Simulation summary

| Compound | Symmetry | Case | Method | a* value | b* component in CIE L*a*b* color space | Metric chroma (C*) | Solar absorptance of a flat surface [%] | Luminous transmittance in daylight (10 nm film) [%] | Width of the photon-energy interval showing hyperbolic behaviour [eV] |
|---|---|---|---|---|---|---|---|---|---|
| La4SbTe2 | I-42d | wavelength: 633, thickness: 10 | DFT (PBEsol) | -1 | -9 | 9 | 48 | 56 | 0.00 |
| ScTiN<sub>2</sub> | R-3m | wavelength: 633, thickness: 10 | DFT (r2SCAN) | 5 | 1 | 5 | 46 | 70 | 0.00 |
| Mg<sub>5</sub>Ta<sub>3</sub>N<sub>8</sub> | R-3m | wavelength: 633, thickness: 10 | DFT (r2SCAN) | -2 | -8 | 8 | 69 | 78 | 0.11 |
| NbS | P-6m2 | wavelength: 633, thickness: 10 | DFT (PBEsol) | -5 | -9 | 10 | 43 | 32 | 0.00 |